First-principles data

LiAuZn$_2$ (331) (Fm$\bar{3}$m, #225) by r2SCAN => surface energy γ 1.06 J/m²
Rb$_4$Sr$_3$Bi(CO$_3$)$_4$SF$_3$ (010) (Pmm2, #25) by r2SCAN+rVV10 => surface energy γ 0.28 J/m²
Sr3BiF4 (P4/mmm), (201) surface by r2SCAN => surface energy γ 0.61 J/m²
AgGe$_2$SbTe$_4$ (01$\bar{1}$8) (R3m, #160) by r2SCAN+rVV10 (remark: may be polar) => surface energy γ 0.48 J/m²
orthorhombic plumbous fluoride (001) by r2SCAN+rVV10 => surface energy γ 0.39 J/m²
Be$_2$Si$_9$S$_{20}$ (110) (P$\bar{4}$2m, #111) by r2SCAN => surface energy γ 0.14 J/m²
ε-Cu$_3$Sn (121) (Pmmn, #59) by r2SCAN => surface energy γ 1.07 J/m²
C40 niobium disilicide (21$\bar{3}$0) (P6$_2$22, #180) by r2SCAN => surface energy γ 2.25 J/m²
B$_3$O$_2$F$_5$ (10$\bar{6}$) (P2$_1$/c, #14) by r2SCAN => surface energy γ 0.10 J/m²
CdSnAsP (I212121), (100) surface by r2SCAN+rVV10 => surface energy γ 0.79 J/m²
zircon-type tantalum orthoborate (101) by r2SCAN => surface energy γ 1.00 J/m²
barium zirconium oxide (01$\bar{1}$2) (Pm$\bar{3}$m, #221) by r2SCAN => surface energy γ 1.17 J/m²